Simulation summary

vacant O site near the amorphous HfO$_{2}$/monolayer MoS$_{2}$ interface, distance to interface 2 = 3.0 Å, in a-HfO$_{2}$, Hf coordination number 4 | TASK (remark: one site in one model; one charge is only metastable; a nearby site is lower; a lower state of another sort isn't counted; a lower structure may be missing; the same calculation in HSE06 missed its lab check) | +2/+1 transition energy above the valence-band top of single-layer MoS$_{2}$ 2.68 eV
Al(N(CH3)2)2F adsorbed on Al-terminated D023-ZrAl3(110) | rev-vdW-DF2 | ZPE change on adsorption 0.03 eV | q$_{ads}$ (Bader) -1.27 e | adsorption-induced work function change at a coverage of one adsorbate per 1.47 nm² -0.70 eV | highest adsorbate normal-mode frequency (harmonic approximation) 3031 cm^-1
amorphous InGaZnO$_{4}$ surface model (OH coverage = 6.9 nm⁻²), band of the O-C stretch of CH bonded to two C and O (mixed with the C-C stretch of CH3 bonded to C; one mode per cell) at the reacting site after the step O-AlMe(OiPr)* + H2O → O-Al(OH)(OiPr)* + CH4 (earlier: AlMe2(OiPr) monomer binds at O-H and loses Me as CH4), lateral cell size 1.2 nm² | r²SCAN+rVV10 (remark: such values missed their lab check in r2SCAN+rVV10; one small patch, and a learned potential made the glass; the product may have lower forms) | harmonic normal-mode frequency 954 cm^-1
antipolar orthorhombic (Pbca) ZrO2 with Ga on 6.25% of the cation sites and V on 6.25% of the cation sites, stress-free, one quasi-random Zr28Ga2V2O64 cell | GGA-PBEsol (remark: not checked against measurements) | shortest axis of the pseudocubic unit cell 4.981 Å | length of the middle pseudocubic axis 5.047 Å | longest edge of the pseudocubic cell 5.207 Å
amorphous oxide of In and Zn in the atomic ratio 2:1, In atom (neighbours O at 2.07, 2.11, 2.21 and 2.24 Å; H at 1.75 Å; nearest metal Zn at 3.25 Å; 1.75 Å from the defect) at an O vacancy holding two H (charge 0; as two H on metals; the missing O was bonded to 4 In; nearest metals In at 2.1 Å, In at 2.3 Å, In at 2.4 Å, In at 2.8 Å and Zn at 3.7 Å) | r2SCAN meta-GGA (remark: such values missed their lab check, which had only other elements; a learned potential made the glass) | quadrupole coupling constant C_Q of ¹¹⁵In -216 MHz | asymmetry parameter of the nuclear quadrupole interaction 0.77
reaction TaCl$_{4}$Br(g) + e⁻ → TaCl$_{3}$Br(g) + Cl⁻(g) | CCSD(T)//ωB97X-D3(BJ) (remark: not checked against measurements) | thermochemical threshold E$_{th}$(0 K) 0.05 eV
all-amorphous Al$_{2}$O$_{3}$-on-InGa$_{3}$Zn$_{2}$O$_{8}$ stack, In atom (bonded to 6 O at 2.07 to 2.43 Å; bonded to the added O; 5.6 Å into the amorphous InGa3Zn2O8 from the other interface) at interstitial O (charge 0; 6.4 Å into the amorphous InGa3Zn2O8 from the interface) in a stack | HSE06 hybrid DFT (remark: one small model of the interface; includes a wider rearrangement of the stack; atoms move off their sites) | ground-state intrinsic atomic orbital (IAO) charge on the indium atom 1.24 e
ordered Hf$_{0.5}$Zr$_{0.5}$O$_{2}$ (Pc), H-Al pair (H$_\text{i}$–Al$_\text{Zr}$), polar orthorhombic phase, Hf and Zr in alternate (001) planes, charge +1, spin 1/2, about C1 symmetry, nucleus: Zr with 7 O at 2.04 to 2.25 Å, 2.04 Å from the atom with the most spin | PBEsol on HSE06 geometries (remark: a lower, rearranged state exists; the isotropic part is numerically unsure by about 3 MHz; the isotropic part lacks core polarization) | a$_{iso}$(⁹¹Zr) 10.7 MHz
HfO$_{2}$ in the monoclinic P21/c phase, anion-doped with Se on 3.12% of anion sites, relaxed lattice, Hf$_{32}$O$_{62}$Se$_{2}$ simulation cell | GGA-PBEsol (remark: not checked against measurements) | ΔE vs. Pca2_1 -67.6 meV per formula unit
amorphous oxide of Ga and Zn in the atomic ratio 2:1, O atom (bonded to 3 Ga; 3.81 Å from the defect) at an O vacancy holding two H (charge +2; as one H on metal and a hydroxyl; the missing O was bonded to 2 Ga and 1 Zn; nearest metals Ga at 1.7 Å, Zn at 2.0 Å, Ga at 2.5 Å, Zn at 2.9 Å and Ga at 3.1 Å) | LAK on r²SCAN geometries (remark: such values missed their lab check; a learned potential made the glass; includes a lasting rearrangement of the glass) | oxygen-17 quadrupolar coupling C_Q 5.86 MHz
ScF$_{3}$ (100) facet at its site of sixfold coordination, ligand transfer F* + BCl3 → Cl* + BFCl2, which hands Cl to a top Sc atom (originally bonded to 6 F), lateral cell area of 1.62 nm² | HSE06-D3(BJ)//r²SCAN+rVV10 (remark: r2SCAN+rVV10 missed its lab check on barriers) | activation energy E$_{a}$, referenced to the adsorbed state 0.34 eV | energy of the transition state relative to the isolated reactants -0.83 eV | reverse activation barrier relative to the adsorbed products 0.96 eV | overall barrier including desorption (largest rise from any state to a later one) 1.29 eV
H-covered Si(111) (one H on each first-layer Si) after incorporating 3.5 HCl units per nm² of surface, recoil ejection of H from the surface, hydrogen at a depth of 0.20 Å from the slab's highest atom, attached through 1 H–Si bond, recoiling perpendicularly outward, 0 K, 1.15 nm² cell | r²SCAN molecular dynamics (remark: not checked against measurements) | estimated asymptotic outward kinetic energy of H for an initial recoil energy of 4.468 eV 0.17 eV | estimated asymptotic outward kinetic energy of H for an initial recoil energy of 5.656 eV 1.49 eV